otherwise bare Si₀.₅Ge₀.₅(001)-2×1 surface, biaxially strained by −2.0% to match the in-plane lattice of Si, reaction Cl* + H* → HCl(g) (recombinative desorption) at neighbouring atoms of two dimers in one row (Si-Cl and Si-H), surface cell area 2.36 nm²; transition-state theory on rev-vdW-DF2//r²SCAN+rVV10 (remark: r2SCAN+rVV10 missed its lab check on barriers; one random arrangement of the alloy; the products lie above the transition state; the saddle may be that of another motion); log₁₀ of the first-order rate constant for barrier crossing at 400 °C, in s⁻¹: -1.3; log₁₀ of the first-order rate constant for barrier crossing at 600 °C, in s⁻¹: 2.3; log₁₀ of the first-order rate constant for barrier crossing at 800 °C, in s⁻¹: 4.6; log₁₀ of the first-order rate constant for barrier crossing at 1000 °C, in s⁻¹: 6.1
H/Si(001)-(2×1), H-covered everywhere but the reaction site, reaction GeCl4(g) → GeCl3* + Cl* (dissociative adsorption) at the two atoms of one dimer (bare Si and bare Si), surface cell area 2.36 nm²; transition-state theory on HSE06-D3(BJ)//r²SCAN+rVV10 with a ωB97M-V cluster correction (remark: r2SCAN+rVV10 missed its lab check on barriers); log10 of the rate constant in s⁻¹ from the adsorbed state at 800 °C: 10.9; log10 of the rate constant in s⁻¹ from the adsorbed state at 1000 °C: 11.1
α-cristobalite SiO2(101) with 4.9 Si-H per nm², etch step (*O)3SiH + HF(g) + H2O(g) → (*O)3SiF + H2(g) + H2O(g) (HF replacing H, with H2O as the proton's relay), 1.63 nm² supercell; transition-state theory on HSE06-D3(BJ)//r²SCAN+rVV10 with a ωB97M-V cluster correction (remark: r2SCAN+rVV10 missed its lab check on barriers); log10 of the rate constant in s⁻¹ for reaction from the adsorbed state at 25 °C: -10.8; log10 of the rate constant in s⁻¹ for reaction from the adsorbed state at 250 °C: -1.5; log10 of the rate constant in s⁻¹ for reaction from the adsorbed state at 600 °C: 3.3